DFT results

a single Co adatom on Co(10-10) by transition-state theory on r2SCAN+rVV10 with RPBE's prefactor (remark: this method missed its lab check on barriers; the prefactor is assumed, and may be tenfold off) → rate per path of exchange with a surface atom (25 °C) 6.2e-05 s⁻¹, rate per path of exchange with a surface atom (100 °C) 0.15 s⁻¹, rate per path of exchange with a surface atom (250 °C) 1100 s⁻¹, rate per path of exchange with a surface atom (400 °C) 150000 s⁻¹